Q: What does HISS give for an O vacancy plus added NH near the interface between amorphous La2O3 and the amorphous SiO2 beneath it (0.5 angstroms inside the La2O3 (amorphous) from interface 1) (remark: one site in one model; not checked against measurements)?
A: The passivation reaction energy (negative if exothermic) exchanging atoms with N2 molecules and H2 molecules (Fermi level at mid-gap of amorphous La2O3) is -2.83 eV and the passivation reaction energy (negative if exothermic) from NH3, releasing H2 (Fermi level at mid-gap of amorphous La2O3) is -1.60 eV.

Task: estimate the hybrid DFT (HSE06) result for an O vacancy with added NH near the interface of SiO2 on the polar faces of 4H-SiC (0.9 Å into the amorphous SiO2 from interface 1, the Si face, (0001), of 4H-SiC against SiO2) (remark: one site in one model; not checked against measurements).
Answer: passivation reaction energy (negative if exothermic) exchanging atoms with N2 molecules and H2 molecules (Fermi level at mid-gap of 4H-SiC) -2.61 eV and passivation reaction energy (negative if exothermic) from NH3, releasing H2 (Fermi level at mid-gap of 4H-SiC) -1.50 eV